Q: What does DFT-r2SCAN give for silver platinum oxide (Ag₃Pt₃O₈) [P4₁2₁2, No. 92] (remark: the magnetic order is undecided)?
A: The magnetic moment per atom is 0.07 μB per atom.

Q: What does DFT-r2SCAN give for NiPt₂Sn₃ intermetallic [P6₃/mmc, No. 194]?
A: The E_form is -0.49 eV per atom.

Q: What does DFT-r2SCAN give for RbSi₂P₃ [C2/c, No. 15]?
A: The bulk modulus is 45 GPa.

Task: estimate the DFT-r2SCAN result for terbium iridium phosphide (TbIr₂P) [P2₁/c, No. 14] (non-spin-polarized).
Answer: E_form -1.01 eV per atom